DFT results

According to SevenNet-l3i5 (machine-learned potential), Sn$_{2}$Al (I4/mmm) (-3% [110] uniaxial strain) has an elastic strain energy of 0.648 meV atom⁻¹ and a uniaxial tensile stress (negative in compression) of -0.269 GPa.

At the PET-MAD-S 1.6+D3(BJ) (machine-learned potential) level, Cd2SeTe (R3m) shows an atomic volume of 31 A^3/atom.

According to PBE+D3(BJ), AlB$_{3}$P$_{4}$ (Imm2) has an average electron effective mass of 0.19 m_0.

At the GGA-PBEsol level, In$_{3}$P$_{2}$Sb (P3m1) shows an atomic volume of 28 A^3/atom.

At the GGA-PBEsol level, SnCSi (Cm) shows an electronic density of states near the Fermi level (within about 0.2 eV) of 0.267 states/eV per atom.

According to GGA-PBE, a 2D sheet of HfSn$_{3}$Se$_{6}$S$_{2}$ (under an in-plane biaxial strain of +1.5%) has an E$_{vac}$ − E$_{CBM}$ of 5.7 eV.

At the optB88-vdW level, Pt4S3Se5 (P3m1) shows an elastic stiffness constant C$_{33}$ of 28.47 GPa, an elastic stiffness constant C$_{44}$ of 23.22 GPa and a Poisson's ratio from the Hill-averaged bulk and shear moduli of 0.234.

At the PBE+D3(BJ) level, CdCu$_{3}$S$_{3}$Se (Amm2) (remark: doubtful: it includes the strain energy of another functional's geometry) shows an enthalpy of formation of -0.2 eV/atom.

At the r2SCAN meta-GGA level, Hf$_{2}$Ti$_{3}$N$_{5}$ (Immm) ((001) plane strained biaxially by +1.6%, remaining dimensions unchanged) shows an electronic density of states near the Fermi level (within about 0.2 eV) of 0.397 states/eV per atom, an elastic strain energy of 10.48 meV atom⁻¹ and an average in-plane normal stress (+ tensile, − compressive) of 9.885 GPa.

At the GGA-PBE level, CsCl-type AuZn shows an electronic density of states near the Fermi level (within about 0.2 eV) of 0.241 states/eV per atom.

At the GGA-PBE level, InP (R-3m) shows a lattice parameter a of 4.190 angstrom, a c lattice constant of 20.92 angstrom, a ρ$_{calc}$ of 4.566 g/cc, a nearest-neighbor distance averaged over all atoms of 2.413 angstrom and a min. NN distance for In of 2.604 angstrom. In the lab, InP (cubic, F-43m) shows a density of 4.81 g/cm³ (300 K).

At the MACE-MPA-0 (machine-learned potential) level, CuNi$_{4}$GaSe$_{8}$ (F-43m) shows a Voigt–Reuss–Hill shear modulus of 26.95 GPa, a Young's modulus (Voigt–Reuss–Hill average) of 71.96 GPa, an elastic stiffness constant C$_{11}$ of 98.08 GPa, an elastic stiffness constant C$_{12}$ of 60.22 GPa, an elastic stiffness constant C$_{44}$ of 34.14 GPa and a Poisson's ratio from the Hill-averaged bulk and shear moduli of 0.335.

According to AM05, TiMoCN (P3m1) (-0.5% [1-100] uniaxial strain) has an atomic volume of 10 A^3/atom.

According to GGA-PBE, Ge$_{2}$Si (C2/m) (+1% (001) biaxial strain) has a frequency of the lowest Γ-point optical mode (negative values denote imaginary frequencies) of 86.89 cm⁻¹.

At the GGA-PBE level, Hf$_{2}$ZrTiO$_{8}$ (C2/m) ((001) plane strained biaxially by -2.25%, remaining dimensions unchanged) shows an average in-plane normal stress (+ tensile, − compressive) of -11.88 GPa.

At the PET-MAD-S 1.6 (machine-learned potential) level, YSc (P-6m2) (-0.75% [0001] uniaxial strain) shows an atomic volume of 29 A^3/atom.